Sr12Al14O33 in I-4, interstitial H by derived from the study of a defect (r2SCAN, against HSE06's band edges), and from the study of self-trapping (r2SCAN, with the carrier's self-interaction removed) => cost of replacing a hole by a proton -1.34 eV
AgO13P4Ta in #19, H(i) center by derived from the study of a defect (r2SCAN, against HSE06's band edges), and from the study of self-trapping (r2SCAN, with the carrier's self-interaction removed) => cost of replacing a hole by a proton -0.20 eV